Simulation summary

scalar-relativistic r2SCAN gives an isolated system of one neutral tellurium atom and one neutral tungsten atom (lowest electronic state found, positive if the W end is positive) a dipole moment at a separation of 1.5 Å of -0.29 D, a dipole moment at a separation of 1.6 Å of 0.63 D, a dipole moment at a separation of 1.8 Å of 1.00 D, a dipole moment at a separation of 2 Å of 1.18 D, a dipole moment at a separation of 2.2 Å of 2.58 D and a dipole moment at a separation of 2.4 Å of 3.17 D.
PBE0-D3(BJ) gives gaseous Ru(OAc)2 a molecular dipole of 0.13 D, a HOMO energy, E$_{HOMO}$ of -6.14 eV, a computed E$_{LUMO}$ − E$_{HOMO}$ of 3.72 eV, a zero-point vibrational energy (ZPVE) of 271.8 kJ/mol, a standard molar entropy at 298 K of 430 J/(mol K) and a harmonic frequency of the strongest IR band of 1534 cm-1.
PBE0-D3(BJ) predicts that gaseous [Ta(NMe2)5]2 has a molecular dipole of 1.18 D, a HOMO energy, E$_{HOMO}$ of -5.43 eV, a computed E$_{LUMO}$ − E$_{HOMO}$ of 5.11 eV, a zero-point vibrational energy (ZPVE) of 2157.1 kJ/mol, a standard molar entropy at 298 K of 1154 J/(mol K) and a harmonic frequency of the strongest IR band of 991 cm-1.
scalar-relativistic r2SCAN gives an isolated system of one neutral molybdenum atom and one neutral indium atom (lowest electronic state found, positive if the In end is positive) a dipole moment at a separation of 0.8 Å of -4.49 D, a dipole moment at a separation of 0.9 Å of -4.97 D, a dipole moment at a separation of 1 Å of -5.45 D, a dipole moment at a separation of 1.1 Å of -5.58 D, a dipole moment at a separation of 1.2 Å of -5.07 D and a dipole moment at a separation of 1.3 Å of -5.10 D.
ωB97M-V without VV10//ωB97X-D3(BJ) gives gaseous SnH2Me (name: dihydrido(methyl)tin) a μ$_{tot}$ of 0.80 D.
PBE0-D3(BJ) predicts that gaseous AgMe has a molecular dipole of 2.05 D, a HOMO energy, E$_{HOMO}$ of -6.26 eV, a computed E$_{LUMO}$ − E$_{HOMO}$ of 4.38 eV, a zero-point vibrational energy (ZPVE) of 91.1 kJ/mol, a standard molar entropy at 298 K of 254 J/(mol K) and a harmonic frequency of the strongest IR band of 682 cm-1.
scalar-relativistic r2SCAN predicts that an isolated pair of neutral As and Ir atoms (lowest electronic state found, positive if the Ir end is positive) has a dipole moment at a separation of 0.35 Å of -0.68 D, a dipole moment at a separation of 0.4 Å of 0.71 D, a dipole moment at a separation of 0.45 Å of -2.32 D, a dipole moment at a separation of 0.5 Å of -4.50 D, a dipole moment at a separation of 0.6 Å of -3.74 D and a dipole moment at a separation of 0.7 Å of -3.04 D.
PBE0-D3(BJ) gives gaseous Zr(CH2SiMe3)Cl3 a molecular dipole of 2.19 D, a HOMO energy, E$_{HOMO}$ of -7.96 eV, a computed E$_{LUMO}$ − E$_{HOMO}$ of 5.83 eV, a zero-point vibrational energy (ZPVE) of 367.2 kJ/mol, a standard molar entropy at 298 K of 538 J/(mol K) and a harmonic frequency of the strongest IR band of 915 cm-1.
ωB97M-V without VV10//ωB97X-D3(BJ) predicts that gaseous MoCpBr (name: bromo(cyclopentadienyl)molybdenum) has a μ$_{tot}$ of 3.53 D.
scalar-relativistic r2SCAN gives an isolated system of one neutral cadmium atom and one neutral mercury atom (lowest electronic state found, positive if the Hg end is positive) a dipole moment at a separation of 0.4 Å of 1.07 D, a dipole moment at a separation of 0.45 Å of -1.37 D, a dipole moment at a separation of 0.5 Å of -1.04 D, a dipole moment at a separation of 0.6 Å of 1.62 D, a dipole moment at a separation of 0.7 Å of 0.17 D and a dipole moment at a separation of 0.8 Å of 0.03 D.
PBE0-D3(BJ) gives gaseous InMe2(NMe2) a molecular dipole of 0.87 D, a HOMO energy, E$_{HOMO}$ of -5.61 eV, a computed E$_{LUMO}$ − E$_{HOMO}$ of 5.03 eV, a zero-point vibrational energy (ZPVE) of 398.9 kJ/mol, a standard molar entropy at 298 K of 428 J/(mol K) and a harmonic frequency of the strongest IR band of 2950 cm-1.
scalar-relativistic r2SCAN gives an isolated pair of neutral K and Ge atoms (lowest electronic state found, positive if the Ge end is positive) a dipole moment at a separation of 1.1 Å of -5.63 D, a dipole moment at a separation of 1.2 Å of -5.85 D, a dipole moment at a separation of 1.3 Å of -6.02 D, a dipole moment at a separation of 1.4 Å of -6.16 D, a dipole moment at a separation of 1.5 Å of -6.26 D and a dipole moment at a separation of 1.6 Å of -6.34 D.
ωB97M-V without VV10//ωB97X-D3(BJ) gives gaseous PtBr2 (name: platinum dibromide) a μ$_{tot}$ of 0.00 D.
PBE0-D3(BJ) gives gaseous CoCp(CO)2 a magnitude of the electric dipole moment, μ of 2.56 D, a HOMO eigenvalue of -6.10 eV, a computed frontier orbital energy gap of 5.17 eV, a zero-point vibrational energy (ZPVE) of 269.0 kJ/mol and a standard molar entropy at 298 K of 399 J/(mol K).
ωB97M-V without VV10//ωB97X-D3(BJ) predicts that gaseous SiHMe(OEt)2 (name: diethoxy(methyl)silane (DEMS)) has a μ$_{tot}$ of 1.03 D.
ωB97X-D3(BJ) gives gaseous Ir(SiCl2F)F5 (remark: a species has a lower, rearranged form) a μ$_{tot}$ of 3.45 D.